DFT results

| compound | case | method | remark | result |
|---|---|---|---|---|
| HfCl$_{4}$ adsorbed on the clean Cu$_{2}$O(111) surface | molecular adsorption, coverage 0.81 nm⁻² | r²SCAN+rVV10 | partly dissociated, with a bond stretched by over 18%; the gap nearly closes, so it's sensitive to the cell and method; a bond of the surface opens | nonlocal dispersion term of the adsorption energy -0.65 eV; zero-point energy change on adsorption 0.03 eV; highest harmonic wavenumber of the adsorbate 367 cm-1 |
| GaEt3 adsorbed on fluorinated bixbyite In2O3(111), with 10.1 F per nm² | molecular adsorption, coverage 0.56 nm⁻² | r²SCAN+rVV10 | the gap nearly closes, so it's sensitive to the cell and method; one of several forms of this termination; at best metastable, as a reacted form is lower in r2SCAN+rVV10 | nonlocal dispersion term of the adsorption energy -0.52 eV |
| atomic H adsorbed on fluorinated wurtzite ZnO(10-10), with 11.9 F per nm² | coverage 0.75 per nm² | r²SCAN+rVV10 | a self-trapped state could be lower; the gap nearly closes, so it's sensitive to the cell and method; the surface is metastable, as it has a lower form; a bond of the surface opens | nonlocal dispersion term of the adsorption energy -0.06 eV; zero-point energy change on adsorption 0.32 eV; highest harmonic wavenumber of the adsorbate 3639 cm-1 |
| OH adsorbed on β-Si3N4(0001) with 6.0 OH and 6.0 NH per nm² | molecular adsorption, coverage 0.67 nm⁻² | r²SCAN+rVV10 | a self-trapped state could be lower; the gap nearly closes, so it's sensitive to the cell and method; the surface is metastable, as it has a lower form; at best metastable, as a reacted form is lower in r2SCAN+rVV10 | nonlocal dispersion term of the adsorption energy -0.08 eV; zero-point energy change on adsorption 0.15 eV; highest harmonic wavenumber of the adsorbate 3824 cm-1 |
| SiH$_{3}$Cl adsorbed on the clean Ru(0001) surface | coverage 0.99 per nm², reacted: split into SiCl (on Ru) and 3 × H (on Ru), 3 Si-H bonds opened | r²SCAN+rVV10 | - | nonlocal dispersion term of the adsorption energy -0.38 eV |
| F2 adsorbed on Si(100)-(2×1), with one H on each dimer atom | coverage 0.85 per nm², reacted: split into 2 × F (on Si), 1 F-F bond opened | r²SCAN+rVV10 | - | nonlocal dispersion term of the adsorption energy -0.10 eV |
| HF/c-TaN(100), clean surface, distorted | coverage 0.65 per nm², reacted: split into F (on Ta) and H (on Ta), 1 F-H bond opened | r²SCAN+rVV10 | the thin slab distorts; the surface is metastable, as it has a lower form | nonlocal dispersion term of the adsorption energy -0.08 eV |
| F adatom on a bare InAs(110) slab | θ = 0.64 nm⁻² | r²SCAN+rVV10 | a self-trapped state could be lower; the gap nearly closes, so it's sensitive to the cell and method | nonlocal dispersion term of the adsorption energy -0.11 eV; zero-point energy change on adsorption 0.05 eV; highest harmonic wavenumber of the adsorbate 339 cm-1 |
| H adatom on AlN(0001) with 3/4 of the top-layer Al atoms capped by OH and 1/4 by H$_{2}$O | θ = 1.00 nm⁻² | r²SCAN+rVV10 | the program warned about an electronic state; a self-trapped state could be lower; the gap nearly closes, so it's sensitive to the cell and method; the slab has an unscreened polarization field; the surface is metastable, as it has a lower form; a bond of the surface opens | nonlocal dispersion term of the adsorption energy -0.12 eV; zero-point energy change on adsorption 0.30 eV; highest harmonic wavenumber of the adsorbate 3680 cm-1 |
| TMGa adsorbed on the clean Ni(111) surface | coverage 1.20 per nm², reacted: split into GaCH3 (on Ni) and 2 × CH3 (on Ni), 2 Ga-C bonds opened | r²SCAN+rVV10 | - | nonlocal dispersion term of the adsorption energy -0.62 eV |
| bare rutile SnO$_{2}$(110) with atomic H adsorbed | θ = 0.78 nm⁻² | r²SCAN+rVV10 | a self-trapped state could be lower; the gap nearly closes, so it's sensitive to the cell and method | nonlocal dispersion term of the adsorption energy -0.04 eV; zero-point energy change on adsorption 0.29 eV; highest harmonic wavenumber of the adsorbate 3717 cm-1 |
| SiH$_{4}$ adsorbed on the clean Co(0001) surface | coverage 1.19 per nm², reacted: split into SiH3 (on Co) and H (on Co), 1 Si-H bond opened | r²SCAN+rVV10 | - | nonlocal dispersion term of the adsorption energy -0.30 eV |